First-principles data

Task: estimate the r2SCAN+rVV10 result for the Cu(001)–TeO2(100) (paratellurite type) interface (remark: this method failed a lab check: a work of adhesion's change between two substrates).
Answer: work of separation W_sep 0.750 J/m², adhesion energy Wad (capped at twice the metal's surface energy) 0.753 J/m² and Young's contact angle 129 °

Q: What does r2SCAN+rVV10 give for Au(111) grown on Ti2O3(0001)?
A: The work of separation W_sep is 2.18 J/m², the smallest cross-interface atomic separation is 2.79 Å and the contact potential difference Φ(Au) − Φ(Ti2O3) is 1.73 eV.

Task: estimate the DFT-r2SCAN result for Au on ZnTe(001).
Answer: interfacial energy 0.669 J/m²

Task: estimate the a dielectric-dependent hybrid + spin-orbit coupling result for β-Al1.5In0.25Ga0.25O3/β-AlGaO3, strained to β-Ga2O3 (001).
Answer: CBO (β-AlGaO3 − β-Al1.5In0.25Ga0.25O3) 0.00786 eV, calculated band gap Eg of β-Al1.5In0.25Ga0.25O3 6.21 eV and calculated band gap Eg of β-AlGaO3 6.04 eV

Q: What does r2SCAN+rVV10 with HSE06 band edges give for MgGeN2(010) with a TaSb2(001) overlayer (remark: this method failed a lab check: a barrier's change between two metals on one substrate)?
A: The electron barrier height is 1.61 eV and the hole barrier height is 2.56 eV.

Q: What does r2SCAN+rVV10 give for ZrC(100) grown on RuO2(100)?
A: The work of separation W_sep is 1.89 J/m², the smallest cross-interface atomic separation is 1.42 Å and the contact potential difference Φ(ZrC) − Φ(RuO2) is -1.66 eV.

Task: estimate the r2SCAN+rVV10 result for Ag(111) grown on Ag2ZnSiS4(010) (remark: this method failed a lab check: work of separation).
Answer: work of separation W_sep 0.870 J/m²

Task: estimate the r2SCAN+rVV10 result for P-43n Ag3PO4(110) on Fd-3m ZnCr2O4(110).
Answer: work of separation W_sep 1.73 J/m², smallest cross-interface atomic separation 2.01 Å and interface dipole barrier -0.421 eV

Q: What does r2SCAN+rVV10 with HSE06 band edges give for Pm-3m LaCd(100) on Pm-3m BaZrO3(100) (remark: this method failed a lab check: a barrier's change between two metals on one substrate)?
A: The electron barrier height is 0.280 eV and the hole barrier height is 4.40 eV.

Task: estimate the r2SCAN+rVV10 result for TaB(010) grown on Te2SO7(010).
Answer: smallest cross-interface atomic separation 2.11 Å and interface dipole barrier -1.91 eV

Q: What does r2SCAN+rVV10 give for I4/m Ti4O5(100) on F-43m ZnSe(111)A?
A: The smallest cross-interface atomic separation is 2.37 Å and the interface dipole barrier is -0.803 eV.

Task: estimate the dielectric-dependent PBE0 result for a-Ga0.8Si0.2O1.6 on GaN (remark: a learned potential made the glass).
Answer: calculated band gap of the dielectric 5.64 eV

Task: estimate the r2SCAN+rVV10 with HSE06 band edges result for Pnma Sn2S3(001) on Fm-3m ZrO2(111).
Answer: VBO (Sn2S3 − ZrO2) 2.82 eV and CBO (Sn2S3 − ZrO2) -0.951 eV

Q: What does r2SCAN+rVV10 give for Pmmn RuB2(110) on I4/mmm Ba2ZrO4(001) (remark: this method failed a lab check: work of separation)?
A: The work of separation W_sep is 1.15 J/m².

Q: What does a dielectric-dependent hybrid + spin-orbit coupling give for SrHfxTi1−xO3 (x = 0.5)/BiScO3, strained to SrHf0.5Ti0.5O3 (001) (remark: this method failed a lab check: barrier for electrons)?
A: The CBO (BiScO3 − SrHf0.5Ti0.5O3) is -0.182 eV.

Q: What does r2SCAN+rVV10 give for R-3m Sb(0001) on P42/nmc HgI2(001) (remark: this method failed a lab check: work of separation)?
A: The work of separation W_sep is 0.207 J/m².